O_i near the a-ZrO₂/a-Al₂O₃ interface (depth of 5.3 Å in amorphous ZrO₂ from interface 1, 3 Zr neighbor(s) in charge state +2, 3 Zr neighbor(s) in charge state -2) was studied in r2SCAN meta-GGA (remark: one site in one model; not converged with the cell's size; its depth differs with its charge; the same calculation in HSE06 missed its lab check), where its (0/-2) charge transition level above the VBM of amorphous ZrO₂ equals 1.19 eV.